Computed values

PdAg5Sn2 (space group P3m1) | HSE06 | heat of formation: 0.0 eV atom⁻¹
CsS₃Sn (space group #2), (110) surface, 14.4 Å film | TASK | electron affinity (EA): 2.7 eV